Calculated properties

BaSrPdMg (R3m, #160) by PBEsol -> ΔHf -0.32 eV atom⁻¹
RbCl2 (I4/mmm, #139) by PBEsol -> ΔHf -1.40 eV atom⁻¹
SrZrO2Te (P4mm) by rSCAN -> ΔHf -2.86 eV atom⁻¹
Hf2Ti2C3 (I4/mmm, #139) by r2SCAN -> ΔHf -0.89 eV atom⁻¹
GaAl3AsP2Sb (Cm, #8) by r2SCAN -> ΔHf -0.50 eV atom⁻¹
Cd2PtO4 (Pbam, #55) by PBEsol -> ΔHf -0.92 eV atom⁻¹
Cu2SnSiAs4 (I-42m, #121) by HSE06 -> ΔHf -0.03 eV atom⁻¹
LiAuMoSe4 (I-4) by r2SCAN -> ΔHf -0.43 eV atom⁻¹